[ωB97M-V/SMD//B3LYP-D4] third intermediate in the aqueous cleavage of the Si-N bond of SiH2(NH2)-NHSiH3 (a cluster model of hydrogen-rich nitride or polysilazane) by HF with H3O⁺, 3 further explicit waters, etchant at 1 mol/L, its parts already together, associative path; at this point: adduct: Wiberg bond index of the Si–N bond to the leaving group = 0.39, IAO charge on the central Si atom = 1.32 e, q_IAO(leaving N) = -0.94 e
[ωB97M-V/SMD//B3LYP-D4] second intermediate in the aqueous cleavage of the Si-N bond of Si(NH2)2-NH in the ring Si(NH2)2NH(SiH2NH) (a cluster model of silicon nitride) by HF, 3 further explicit waters, etchant at 1 mol/L, associative path; at this point: adduct: Wiberg bond index of the Si–N bond to the leaving group = 0.35, IAO charge on the central Si atom = 1.80 e, q_IAO(leaving N) = -0.98 e, WBI(Si–F, new bond) = 0.53